Computed values

## Sc₆Ir₅ (space group Immm)
hybrid DFT (HSE06) results
ΔHf: -1.13 eV per atom

## CdMn₂Br₆, selenium incorporated on the bromine sublattice in a sheet, on 1 of 24 sublattice sites
DFT (PBEsol) results
ΔE_sub: 1.46 eV

## YScAu₂Ge₂ (space group P3m1), (11-20) surface plane, 8.7 Å thick
DFT (PBEsol) results
workfunction: 4.16 eV

## Al₅P₃AsSb (space group R3m), (11-20) surface plane, 8.0 Å thick
DFT (r2SCAN) results
ionisation energy: 5.40 eV

## HfSn₃S₅Se₃ (space group Pm), 2D form, 2-layer
r²SCAN+rVV10+SOC results
calculated energy band gap: 0.59 eV

## MgTi₅Ni₆ (space group C2/m), hafnium incorporated on the titanium sublattice (site 2 of 3), on 1 of 10 sublattice sites
BEEF-vdW results
remark: doubtful: it includes the strain energy of another functional's geometry
ΔE_sub: -0.03 eV

## Sc₄Co (space group I4/m)
DFT (PBEsol) results
DOS within ~0.2 eV of EF: 1.215 states/eV per atom

## Co3Cu4 (space group R3m)
MEAM (force field) results
modulus of rigidity (Hill average): 62.52 GPa
E_Hill: 167.8 GPa
elastic stiffness coefficient c11: 281.4 GPa
elastic stiffness coefficient c12: 133.9 GPa
elastic stiffness coefficient c13: 122.2 GPa
elastic stiffness coefficient c33: 273.2 GPa

## Cu₂FeAlO₄ (space group P-3m1)
DFT (r2SCAN) results
unit cell dimension a: 2.923 Å
lattice constant c: 11.43 Å
density: 5.379 g/cm³
mean distance to the closest neighbouring atom: 1.868 Å
minimum interatomic distance: 1.821 Å

## InGaPSb (space group P3m1), (11-20) surface plane, 6.3 Å thick
DFT-LDA results
γ_surf: 0.43 J m⁻²

## SrIn2N2 (space group P63/mmc), neutral In-on-Sr antisite, 40-atom cell, from the pure elements
r²SCAN+D3(BJ) results
remark: doubtful
ΔEf: 3.32 eV

## W₅Mo₄, (100)-cut slab, thickness of about 9 Å, with substitution of the outermost W by Ta
DFT (r2SCAN) results
calculated energy band gap: 0.00 eV

## Fe₂MoMn (space group Immm)
DFT (PBEsol) results
speed of sound (longitudinal, polycrystalline): 6.447 km s⁻¹
transverse acoustic velocity vT in polycrystalline form: 3.223 km s⁻¹
ΘD (elastic): 471.1 K

## CrSi4P4 (space group P1)
hybrid DFT (HSE06) results
DOS within ~0.4 eV of EF: 0.141 states/eV per atom
spin polarization near the Fermi level: -92.75 %
largest on-site spin moment: 2.378 μ_B

## BaMg₂Ge₂ (space group I4/mmm), (100) surface plane, 4.6 Å thick
r²SCAN+SOC results
remark: doubtful: it includes the strain energy of another functional's geometry
γ_surf: 0.82 J m⁻²

## RaAs3 (space group C2/m)
MS0 results
DOS within ~0.4 eV of EF: 0.074 states/eV per atom